DFT results

Within HSE06 on r²SCAN geometries, a Zn atom (bonded to 4 O; 3.98 Å from the defect) at an O vacancy holding one H (charge +1; as H on metal; the missing O was bonded to 2 In and 1 Ga; nearest metals Ga at 1.8 Å, In at 2.3 Å, In at 2.7 Å, Zn at 3.2 Å and In at 3.5 Å) in low-density non-crystalline InGaZnO<sub>4</sub> (mass density 4.75 g/cm³) (remark: such values missed their lab check; a learned potential made the glass) is found to have a zinc-67 quadrupolar coupling C_Q of 31.0 MHz. In the lab, Al (Fm-3m) shows a mean surface energy of 1.08 J/m² (at the melting point). The (112) surface of Al [Fm-3m] (unreconstructed, vicinal to (111)) was studied in RPBE on rescaled PBEsol geometries (remark: not checked against measurements), where its surface energy γ equals 0.9 J/m^2. Within DD-RSH-CAM, B<sub>O</sub> in rhombohedral BaTiO<sub>3</sub> (remark: an unsure finite-size correction) is found to have a zero-phonon line for hole capture in charge state +4 of 3.53 eV, a relaxation energy E<sub>rel</sub> (hole capture, initial charge +4) of 1.15 eV, a mean phonon energy E<sub>ph</sub> for capture of a hole by the +4 charge state of 80 meV, a lower bound on the Huang–Rhys factor S for hole capture in charge state +4 of 14.4, a classical NMP hole-capture barrier (initial charge state +4) of 1.23 eV and a luminescence peak if a centre of charge +4 captures a hole radiatively of 2.38 eV. Within transition-state theory on r²SCAN+rVV10, the reaction Ru(dmpd)2 → C14H21Ru* + H* (by C-H scission; Ru(dmpd)2 = bis(2,4-dimethylpentadienyl)ruthenium) at a full inhibitor layer of bis(dimethylamino)dimethylsilane (bound by SiMe2(NMe2)2 → SiC6H17N2* + ½ H2; 1.9 per nm²), less one molecule per cell, on bare Ru(0001) (1.57 nm² cell, gas at 10 Pa) (remark: not checked against measurements; a higher saddle may lie on the way; a spectator ligand has slipped on or left its metal; an unconfirmed saddle; assumes that the H is carried off; the inhibitors move aside, over an unknown barrier; with estimated vibrations) is found to have a log10 of the net rate per site in s⁻¹ at 150 °C, ignoring competing reactions of 4.2, a log10 of the net rate per site in s⁻¹ at 250 °C, ignoring competing reactions of 4.1 and a log10 of the net rate per site in s⁻¹ at 350 °C, ignoring competing reactions of 4.1. SiH2I2 adsorbed on fluorinated wurtzite ZnO(10-10), with 11.9 F per nm² (coverage 0.75 per nm², intact) was studied in r²SCAN+rVV10 (remark: the surface is metastable, as it has a lower form; at best metastable, as a reacted form is lower in r2SCAN+rVV10), where its closest nonbonded contact between adsorbate I and surface Zn equals 3.64 Å, its largest Δr(I–Si) upon adsorption equals 0.015 Å and its largest Δr(Si–H) upon adsorption equals -0.003 Å. The reaction SiMe3(NMe2) → SiMe3* + NMe2* (opening one of the surface's Si-O bonds; SiMe3(NMe2) = (dimethylamino)trimethylsilane) on dried non-crystalline SiO<sub>2</sub> featuring exposed, strained Si sites and free OH groups at an areal density of 1.4 nm⁻² (A = 1.45 nm² per cell) was studied in optB88-vdW//r²SCAN+rVV10 (remark: not checked against measurements; one patch of a glass that a learned potential made; the slab has a lower form), where its reaction energy from the separated reactants to the adsorbed products equals -3.58 eV. one Rh atom on free-standing monolayer 1T-HfS2 with one S vacancy in the upper face (where it lands from above) was studied in r²SCAN+rVV10, where its Bader charge on the Rh atom equals -0.68 e, its atomic moment of rhodium by Hirshfeld analysis equals 0.24 μB, its spin moment of the whole cell (N↑ − N↓) equals 1 μB and its minimum Rh–Hf separation equals 2.57 Å. gaseous MnH(CO)4⁺ (quartet, cation of: tetracarbonylhydridomanganese) was studied in ωB97X-D3(BJ) (remark: a ground state's spin is unsure), where its q<sub>Hirshfeld</sub>(Mn) equals 0.22 e, its q<sub>Hirshfeld</sub>(H) equals -0.04 e, its minimum Hirshfeld charge on a single CO ligand equals 0.19 e, its most positive stockholder (Hirshfeld) charge on a single carbon monoxide ligand equals 0.24 e, its integrated spin density on the Mn atom (Hirshfeld partitioning) equals 2.89 and its integrated spin density on the H atom (Hirshfeld partitioning) equals -0.06. Within HSE06, an N dangling bond (back-bonded to two Si) near the SiO<sub>2</sub>/Si<sub>3</sub>N<sub>4</sub> interface (distance from interface 2 into the amorphous Si<sub>3</sub>N<sub>4</sub>: 2.9 Å) (remark: one site in one model; shallow levels aren't counted) is found to have a stable charge state at the VBM of amorphous Si<sub>3</sub>N<sub>4</sub> of 0.00 e and a q at E<sub>F</sub> = E<sub>CBM</sub> of amorphous Si<sub>3</sub>N<sub>4</sub> of -1 e. The reaction Hf(OtBu)4 → C16H35HfO4* + H* (by C-H scission; Hf(OtBu)4 = tetrakis(tert-butoxo)hafnium) at a full inhibitor layer of acetylacetone (enol) (bound by Hacac → C5H7O2* + ½ H2; 2.7 per nm²) on bare W(110) slab (A = 1.48 nm² per cell) was studied in rev-vdW-DF2//r²SCAN+rVV10 (remark: not checked against measurements), where its E<sub>TS</sub> − E(separated reactants) equals 2.11 eV, its transition-state energy relative to the adsorbed state equals 2.83 eV, its ΔE‡ shift of the TS level by the inhibitor (inhibited − uninhibited, best site on each) equals 4.34 eV and its reaction energy from the separated reactants to the adsorbed products equals 1.91 eV. Within scalar-relativistic CCSD(T), an isolated pair of neutral Ar and Re atoms (lowest electronic state found, relative to the separate atoms) (remark: not checked against measurements; lacks spin-orbit coupling, which matters here) is found to have a two-body interaction energy at 2.8 Å separation of 0.418 eV, a two-body interaction energy at 3 Å separation of 0.237 eV, a two-body interaction energy at 3.25 Å separation of 0.104 eV and a two-body interaction energy at 3.5 Å separation of 0.035 eV. w-Al<sub>0.75</sub>Sc<sub>0.25</sub>N:La with La at 16.7% of cation sites ((0001) layer biaxially strained by +3%, one quasi-random Al<sub>28</sub>Sc<sub>12</sub>La<sub>8</sub>N<sub>48</sub> structure, one polar domain) was studied in r2SCAN (remark: not checked against measurements), where its stiffness tensor element c<sub>11</sub> equals 199 GPa, its stiffness tensor element c<sub>12</sub> equals 107 GPa, its stiffness tensor element c<sub>13</sub> equals 110 GPa, its stiffness tensor element c<sub>33</sub> equals 178 GPa and its stiffness tensor element c<sub>44</sub> equals 81 GPa. Within rev-vdW-DF2 with HSE06 band edges, C<sub>Ga</sub> in monoclinic Ga<sub>2</sub>O<sub>3</sub> (Wyckoff position 4i, 4-fold coordinated by O at 1.85 Å on average, Δμ<sub>i</sub> = 0 for all elements (elemental references)) (remark: not checked against measurements) is found to have a defect formation energy with E<sub>F</sub> halfway between the VBM and CBM of 2.72 eV and a defect charge state q (E<sub>F</sub> at midgap) of 1 e. Within r2SCAN, monoclinic P21/c ZrO<sub>2</sub> doped with 12.5% Sn on the cation sites (zero external stress, random alloy modelled by one Zr<sub>28</sub>Sn<sub>4</sub>O<sub>64</sub> SQS) is found to have a one third of the trace of the static dielectric tensor at fixed strain of 20.0, an ε<sub>min</sub>^S (static, smallest principal value) of 16.2, a median principal value of the static relative permittivity tensor, constant strain of 20.6 and an ε<sub>max</sub>^S (static, largest principal value) of 23.3. a two-atom system of uncharged Ar and Y in free space (lowest-energy electronic solution found) was studied in scalar-relativistic r²SCAN, where its excitation energy from the lowest to the next electron configuration found at 0.25 Å equals 0.44 eV, its excitation energy from the lowest to the next electron configuration found at 0.3 Å equals 0.32 eV, its excitation energy from the lowest to the next electron configuration found at 0.35 Å equals 0.50 eV, its excitation energy from the lowest to the next electron configuration found at 0.6 Å equals 0.81 eV, its excitation energy from the lowest to the next electron configuration found at 0.7 Å equals 0.05 eV and its excitation energy from the lowest to the next electron configuration found at 0.8 Å equals 0.52 eV. Within scalar-relativistic CCSD(T), a two-atom system of uncharged H and F in free space (lowest electronic state found, relative to the separated-atom limit) (remark: not checked against measurements) is found to have a two-body interaction energy at 0.25 Å separation of 150.3 eV, a two-body interaction energy at 0.3 Å separation of 95.07 eV, a two-body interaction energy at 0.35 Å separation of 60.27 eV, a two-body interaction energy at 0.4 Å separation of 37.70 eV, a two-body interaction energy at 0.45 Å separation of 22.79 eV and a two-body interaction energy at 0.5 Å separation of 12.82 eV.